Ru (Fm-3m) (sheared along [110] on (001), cell otherwise free to relax) was studied in DFT-PBEsol, where its true (Cauchy) shear stress when sheared by 1.4% equals 3.69 GPa and its true (Cauchy) shear stress when sheared by 3.5% equals 9.23 GPa.
Within DFT-PBEsol, ZnO (P6₃mc) (wurtzite, (0001)[1-100] shear under constant 2 GPa hydrostatic tension, other stress components relaxed, stress and strain relative to the hydrostatic state) is found to have a true (Cauchy) shear stress when sheared by 36.8% of 8.12 GPa.
TiSi2 (Cmcm) (C49 structure, axes a < c < b, in shear on (001) along [100], other stresses relaxed) was studied in DFT-r2SCAN (remark: past the first instability in r2SCAN), where its true (Cauchy) shear stress when sheared by 17.5% equals 18.2 GPa, its true (Cauchy) shear stress when sheared by 21% equals 18.4 GPa, its true (Cauchy) shear stress when sheared by 24.5% equals 18.1 GPa and its true (Cauchy) shear stress when sheared by 28% equals 17.3 GPa.
Within DFT-PBEsol, InSb (F-43m) (in shear on (111) along [-1-12], other stresses relaxed) is found to have a true (Cauchy) shear stress when sheared by 1.4% of 0.24 GPa, a true (Cauchy) shear stress when sheared by 3.5% of 0.61 GPa, a true (Cauchy) shear stress when sheared by 7% of 1.27 GPa, a true (Cauchy) shear stress when sheared by 10.5% of 1.94 GPa, a true (Cauchy) shear stress when sheared by 14% of 2.59 GPa and a true (Cauchy) shear stress when sheared by 17.5% of 3.14 GPa.
Within DFT-PBEsol, Mo₂C (Pbcn) (ζ-Fe₂N structure, a < c < b, shear along [001] on (100), remaining stresses relaxed to zero) is found to have a true (Cauchy) shear stress when sheared by 1.4% of 2.57 GPa, a true (Cauchy) shear stress when sheared by 3.5% of 6.36 GPa, a true (Cauchy) shear stress when sheared by 7% of 12.3 GPa, a true (Cauchy) shear stress when sheared by 10.5% of 17.3 GPa, a true (Cauchy) shear stress when sheared by 14% of 21.0 GPa and a true (Cauchy) shear stress when sheared by 15.8% of 22.1 GPa.
Within DFT-r2SCAN, TiO₂ (I4₁/amd) (anatase structure, shear on the (011) plane along [100], all other stress components relaxed) is found to have a true (Cauchy) shear stress when sheared by 1.4% of 0.89 GPa, a true (Cauchy) shear stress when sheared by 3.5% of 2.20 GPa, a true (Cauchy) shear stress when sheared by 7% of 4.40 GPa, a true (Cauchy) shear stress when sheared by 10.5% of 6.62 GPa, a true (Cauchy) shear stress when sheared by 12.2% of 7.64 GPa and a true (Cauchy) shear stress when sheared by 14% of 8.62 GPa.
Within DFT-r2SCAN, Si₂N₂O (Cmc2₁) (sinoite, c < b < a, (100) plane sheared along [001], other stress components allowed to relax) is found to have a true (Cauchy) shear stress when sheared by 34.1% of 18.6 GPa and a true (Cauchy) shear stress when sheared by 35% of 16.3 GPa.
An ordered alloy with Be on 1 of 8 In sites in InP (F-43m) (neutral In7BeP8 cell of symmetry F-43m, in shear on (111) along [11-2], other stresses relaxed) was studied in DFT-PBEsol, where its true (Cauchy) shear stress when sheared by 21% equals 3.40 GPa, its true (Cauchy) shear stress when sheared by 24.5% equals 3.69 GPa, its true (Cauchy) shear stress when sheared by 28% equals 3.91 GPa, its true (Cauchy) shear stress when sheared by 31.5% equals 4.08 GPa, its true (Cauchy) shear stress when sheared by 35% equals 4.17 GPa and its true (Cauchy) shear stress when sheared by 38.5% equals 4.13 GPa.
Within DFT-r2SCAN, NiGe (Pnma) (MnP-type structure, axes b < a < c, in shear on (101) along [010], other stresses relaxed) is found to have a true (Cauchy) shear stress when sheared by 1.4% of 1.37 GPa, a true (Cauchy) shear stress when sheared by 3.5% of 3.37 GPa, a true (Cauchy) shear stress when sheared by 7% of 6.14 GPa, a true (Cauchy) shear stress when sheared by 8.8% of 6.95 GPa and a true (Cauchy) shear stress when sheared by 10.5% of 7.10 GPa.
Within RPBE, TaC (Fm-3m) (sheared along [110] on (001), cell otherwise free to relax) is found to have a true (Cauchy) shear stress when sheared by 1.4% of 2.45 GPa, a true (Cauchy) shear stress when sheared by 3.5% of 6.16 GPa, a true (Cauchy) shear stress when sheared by 7% of 12.2 GPa, a true (Cauchy) shear stress when sheared by 10.5% of 17.9 GPa, a true (Cauchy) shear stress when sheared by 14% of 23.4 GPa and a true (Cauchy) shear stress when sheared by 17.5% of 28.1 GPa.
Within RPBE, Al₃Sc (Pm-3m) (L1₂ structure, shear on (001) along [110], all other stresses relaxed) is found to have a true (Cauchy) shear stress when sheared by 1.4% of 0.99 GPa, a true (Cauchy) shear stress when sheared by 3.5% of 2.41 GPa, a true (Cauchy) shear stress when sheared by 7% of 4.54 GPa, a true (Cauchy) shear stress when sheared by 10.5% of 6.50 GPa, a true (Cauchy) shear stress when sheared by 14% of 8.00 GPa and a true (Cauchy) shear stress when sheared by 17.5% of 8.73 GPa.
AlP (F-43m) (sheared along [11-2] on (111), cell otherwise free to relax) was studied in DFT-PBEsol, where its true (Cauchy) shear stress when sheared by 1.4% equals 0.50 GPa, its true (Cauchy) shear stress when sheared by 3.5% equals 1.21 GPa, its true (Cauchy) shear stress when sheared by 7% equals 2.25 GPa, its true (Cauchy) shear stress when sheared by 10.5% equals 3.13 GPa, its true (Cauchy) shear stress when sheared by 14% equals 3.86 GPa and its true (Cauchy) shear stress when sheared by 17.5% equals 4.44 GPa.
Within RPBE, CuI (F-43m) (in shear on (111) along [-1-12], other stresses relaxed) is found to have a true (Cauchy) shear stress when sheared by 21% of 2.47 GPa, a true (Cauchy) shear stress when sheared by 22.8% of 2.60 GPa, a true (Cauchy) shear stress when sheared by 23.4% of 2.64 GPa and a true (Cauchy) shear stress when sheared by 24.5% of 2.58 GPa.
CdSe (P6₃mc) (wurtzite-type, sheared along [2-1-10] on (0001) with the remaining stresses relaxed to zero) was studied in RPBE, where its true (Cauchy) shear stress when sheared by 1.4% equals 0.18 GPa, its true (Cauchy) shear stress when sheared by 3.5% equals 0.44 GPa, its true (Cauchy) shear stress when sheared by 7% equals 0.87 GPa, its true (Cauchy) shear stress when sheared by 10.5% equals 1.27 GPa, its true (Cauchy) shear stress when sheared by 14% equals 1.64 GPa and its true (Cauchy) shear stress when sheared by 17.5% equals 1.96 GPa.
An ordered alloy formed by replacing 1 out of every 16 Ge atoms with Ga in Ge (Fd-3m) (F-43m Ge₁₅Ga cell, zero net charge, (111)[11-2] shear deformation with all other strains free to relax) was studied in DFT-PBEsol, where its true (Cauchy) shear stress when sheared by 21% equals 4.67 GPa, its true (Cauchy) shear stress when sheared by 24.5% equals 4.74 GPa, its true (Cauchy) shear stress when sheared by 28% equals 4.67 GPa and its true (Cauchy) shear stress when sheared by 31.5% equals 4.47 GPa.
Within DFT-PBEsol, CeO2 (Fm-3m) (fluorite-type structure, in shear on (001) along [100], other stresses relaxed) (remark: past the first instability in r2SCAN) is found to have a true (Cauchy) shear stress when sheared by 28% of 14.9 GPa, a true (Cauchy) shear stress when sheared by 31.5% of 16.0 GPa, a true (Cauchy) shear stress when sheared by 35% of 16.7 GPa, a true (Cauchy) shear stress when sheared by 38.5% of 17.2 GPa, a true (Cauchy) shear stress when sheared by 42% of 17.3 GPa and a true (Cauchy) shear stress when sheared by 45.5% of 17.0 GPa.